Crystal & System & Theory & Remark & Base-10 logarithm of the reaction probability per incident gas molecule at 300 °C, if not blocked by the layer \\
\hline
O$_2$_ad → 2 O_ad on Ru(0001) with a preadsorbed Cl layer of 5.9 atoms nm⁻² & 1.02 nm² cell & harmonic transition-state theory on r2SCAN+rVV10//rev-vdW-DF2 & the same calculation in rev-vdW-DF2 missed its lab check on clean surfaces' barriers; any barrier to entering the layer is left out & 0.0 \\